At the PBEsol+DMFT level, Li2MgCoF6 in R3 shows a maximum long-time d-shell magnetic moment in the paramagnetic phase of 2.931 Bohr magnetons and an instantaneous d-shell moment (maximum over sites) of 2.942 Bohr magnetons.
At the DFT (r2SCAN) level, the (10-10) surface of SrNiO3 in P63mc (4.6 Å thick film) shows an electron affinity (EA) of 2.7 eV.
According to DFT-LDA, Ga at the Sn position in SnSb2Te4 in R-3m (doped with 14.3% gallium) has a calculated gap between the highest occupied and lowest unoccupied levels of 0.000 eV.
At the DFT (r2SCAN) level, the (100) surface of TaMoO4 in Cmmm (6.9 Å thick film) shows a vacuum work function of 4.2 eV.
According to HSE03, a neutral H interstitial in Zr3Ru2Si4 in C2/m (periodic cell with 27 atoms) has an electronic density of states near the Fermi level (within about 0.4 eV) of 0.411 states/eV per atom.
According to PBEsol+DMFT, MoReSe4 in Pmmn has a maximum long-time d-shell magnetic moment in the paramagnetic phase of 0.105 Bohr magnetons, an instantaneous d-shell moment (maximum over sites) of 1.762 Bohr magnetons and a QP mass enhancement of 1.043.
At the DFT (r2SCAN) level, the (110) surface of MgRhCuSn in F-43m (8.9 Å film) shows a mean nearest-neighbor separation of 2.654 Å, an extent of the slab's atomic coordinates along the surface normal of 7.255 Å and a shortest interatomic distance of 2.600 Å.
According to r2SCAN+D3(BJ), a neutral Ga-on-In antisite in ordered In0.25Ga0.75N in P-4m2 (32 atoms per supercell, pure elements as reference) has a formation energy of -1.2 eV.